- orthorhombic ZnTiO3 (space group Pna21, No. 33), (001) plane strained biaxially by -1.5%: rigid-ion Morse (force field) (remark: doubtful) lowest optical phonon at the zone centre (negative if imaginary) 65.41 cm⁻¹